GGA-PBE gives a neutral vacant Li site (Va(Li)) in ferroelectric LN (#161) (40-site supercell) a cell spin magnetic moment of 1 μ_B and a maximum spin magnetic moment on a single atom of 0.104 μ_B.
r²SCAN gives substitutional Ge on the Ga site (Ge(Ga)) (site 1 of 2) in AlGa2InS6 (#146) (1 out of 6) (remark: doubtful: the moment doesn't fit the electron count, so bands are partly filled on this k-mesh) a cell spin magnetic moment of 0.876 μ_B and a maximum spin magnetic moment on a single atom of 0.181 μ_B.
GGA-PBEsol predicts that substitutional Ta on the Zr site (Ta(Zr)) (site 2 of 2) in HfO8Zr3 (#25) (1 out of 6) (remark: doubtful: the moment doesn't fit the electron count, so bands are partly filled on this k-mesh) has a cell spin magnetic moment of 0.889 μ_B and a maximum spin magnetic moment on a single atom of 0.821 μ_B.
PBEsol+U gives substitutional Sb on the Ni site (Sb(Ni)) in nickel monoxide (#166) (1 out of 14) (remark: doubtful: the moment doesn't fit the electron count, so bands are partly filled on this k-mesh) a cell spin magnetic moment of 1.613 μ_B and a maximum spin magnetic moment on a single atom of 1.628 μ_B.
LDA gives substitutional Cl on the S site (Cl(S)) (6-fold site) in copper chromium disulfide (#160) (1 out of 14) (remark: doubtful: the moment doesn't fit the electron count, so bands are partly filled on this k-mesh) a cell spin magnetic moment of 21.58 μ_B and a maximum spin magnetic moment on a single atom of 3.284 μ_B.
revPBE+D3(BJ) predicts that substitutional Br on the Se site (Br(Se)) (site 1 of 5) in Ga2In6S3Se5 (#6) (10% Br doping) (remark: doubtful: the moment doesn't fit the electron count, so bands are partly filled on this k-mesh) has a cell spin magnetic moment of 0.556 μ_B and a maximum spin magnetic moment on a single atom of 0.154 μ_B.
GGA-PBE gives a neutral vacant Mn site (Va(Mn)) in manganese monosulfide (#166) (28-site supercell) (remark: doubtful: the moment doesn't fit the electron count, so bands are partly filled on this k-mesh) a cell spin magnetic moment of 3.788 μ_B and a maximum spin magnetic moment on a single atom of 4.069 μ_B.
r²SCAN gives substitutional C on the N site (C(N)) (next to 3 Si) in Ge3N8Si3 (#146) (1 out of 16) a cell spin magnetic moment of 1 μ_B and a maximum spin magnetic moment on a single atom of 0.381 μ_B.
GGA-PBE predicts that a neutral vacant Al site (Va(Al)) in AlGaO3 (#155) (40-site supercell) has a cell spin magnetic moment of 3 μ_B and a maximum spin magnetic moment on a single atom of 0.437 μ_B.
GGA-PBEsol gives a neutral vacant Hf site (Va(Hf)) (site 1 of 2) in Hf2O8TiZr (#6) (24-site supercell) a cell spin magnetic moment of 3.998 μ_B and a maximum spin magnetic moment on a single atom of 0.648 μ_B.
LDA predicts that substitutional Si on the B site (Si(B)) (site 4 of 4) in B3N4Sc (#44) (8.33% Si doping) (remark: doubtful) has a cell spin magnetic moment of 0.000 μ_B and a maximum spin magnetic moment on a single atom of 0.000 μ_B.
GGA-PBEsol gives a neutral O vacancy (6-fold site) in Sr2ZnMoO6 (I4/m) (30-atom cell) a cell spin magnetic moment of 2 μ_B and a maximum spin magnetic moment on a single atom of 0.335 μ_B.
r2SCAN+D3(BJ) predicts that substitutional S on the I site (S(I)) in AgIO4 (#121) (1 out of 4) (remark: doubtful) has a cell spin magnetic moment of 0.999 μ_B and a maximum spin magnetic moment on a single atom of 0.147 μ_B.
GGA-PBEsol gives substitutional Mn on the Au site (Mn(Au)) in AuNa3S2 (#167) (1 out of 4) a cell spin magnetic moment of 4 μ_B and a maximum spin magnetic moment on a single atom of 3.666 μ_B.
r²SCAN gives a neutral vacant In site (Va(In)) in In4P3Sb (#215) (32-site supercell) (remark: doubtful: the moment doesn't fit the electron count, so bands are partly filled on this k-mesh) a cell spin magnetic moment of 0.592 μ_B and a maximum spin magnetic moment on a single atom of 0.048 μ_B.
revPBE predicts that a neutral vacant Li site (Va(Li)) (14-fold site) in H2LiN (#5) (32-site supercell) has a cell spin magnetic moment of 1 μ_B and a maximum spin magnetic moment on a single atom of 0.227 μ_B.
AM05 gives Te substituting for I in KIF4 (Fmmm) (1 in 4) a cell spin magnetic moment of 1 μ_B and a maximum spin magnetic moment on a single atom of 0.465 μ_B.
r²SCAN gives substitutional P on the O site (P(O)) (site 1 of 3) in tantalum(V) oxide (#65) (10% P doping) (remark: doubtful) a cell spin magnetic moment of 0.158 μ_B and a maximum spin magnetic moment on a single atom of 0.040 μ_B.
GGA-PBE gives a neutral vacant Mo site (Va(Mo)) (next to 6 Se) in MoS2Se2W (#156) (36-site supercell) a cell spin magnetic moment of 0.045 μ_B and a maximum spin magnetic moment on a single atom of 0.004 μ_B.
GGA-PBEsol predicts that substitutional Cu on the Zn site (Cu(Zn)) (site 1 of 2) in CdMgO3Zn (#156) (25% Cu doping) (remark: doubtful) has a cell spin magnetic moment of 0.218 μ_B and a maximum spin magnetic moment on a single atom of 0.116 μ_B.
r2SCAN+rVV10 gives substitutional Bi on the Te site (Bi(Te)) (site 1 of 2) in a sheet of GeSb2Se2Te2 (1 out of 8) (remark: doubtful) a cell spin magnetic moment of 0.995 μ_B.
r2SCAN+rVV10 predicts that a neutral vacant Mo site (Va(Mo)) (site 2 of 2) in Mo2S5Se3W2 (#156) (36-site supercell) (remark: doubtful) has a cell spin magnetic moment of 0.141 μ_B and a maximum spin magnetic moment on a single atom of 0.052 μ_B.
GGA-PBEsol gives Cd substituting for Cu in delafossite CuYO2 (R-3m) (25% Cd) a cell spin magnetic moment of 1 μ_B and a maximum spin magnetic moment on a single atom of 0.113 μ_B.
GGA-PBE predicts that substitutional Tl on the Hg site (Tl(Hg)) (site 3 of 3) in Hg3S8Zn5 (#156) (1 out of 9) (remark: doubtful: the moment doesn't fit the electron count, so bands are partly filled on this k-mesh) has a cell spin magnetic moment of 0.879 μ_B and a maximum spin magnetic moment on a single atom of 0.170 μ_B.
LDA predicts that substitutional Bi on the Sn site (Bi(Sn)) in HfO8Si2Sn (#119) (1 out of 4) (remark: doubtful) has a cell spin magnetic moment of 0.006 μ_B and a maximum spin magnetic moment on a single atom of 0.001 μ_B.
GGA-PBEsol predicts that substitutional Mn on the Ni site (Mn(Ni)) (site 3 of 3) in CuNiS2 (#156) (1 out of 9) (remark: doubtful) has a cell spin magnetic moment of 1.75 μ_B.
GGA-PBE gives substitutional N on the O site (N(O)) (6-fold site) in HfO6Sr2Ti (#87) (1 out of 18) (remark: doubtful) a cell spin magnetic moment of 1 μ_B and a maximum spin magnetic moment on a single atom of 0.446 μ_B.
GGA-PBEsol gives Bi substituting for Ge in MgGeN2 (P3m1) (under -0.5% of biaxial strain in the (0001) plane (on the ordered crystal's own axes), 1 in 9) (remark: doubtful: the moment doesn't fit the electron count, so bands are partly filled on this k-mesh) a cell spin magnetic moment of 0.778 μ_B and a maximum spin magnetic moment on a single atom of 0.125 μ_B.
LDA gives In substituting for Si (site 5 of 5) in GeSi5N8 (Pm) (1 in 15) (remark: doubtful: the moment doesn't fit the electron count, so bands are partly filled on this k-mesh) a cell spin magnetic moment of 0.603 μ_B and a maximum spin magnetic moment on a single atom of 0.196 μ_B.
LDA+U predicts that substitutional N on the O site (N(O)) (next to 2 Mg and 2 Zn) in MgO4Zn3 (#25) (25% N doping) (remark: doubtful) has a cell spin magnetic moment of 0.001 μ_B and a maximum spin magnetic moment on a single atom of 0.000 μ_B.
GGA-PBE predicts that In substituting for Pb in ScPb2TaO6 (Amm2) (1 in 8) has a cell spin magnetic moment of 1 μ_B and a maximum spin magnetic moment on a single atom of 0.399 μ_B.
r²SCAN gives a neutral vacant As site (Va(As)) in Al2AsP (#156) (36-atom supercell at +1.2% (0001) epitaxial strain) (remark: doubtful) a cell spin magnetic moment of 0.997 μ_B.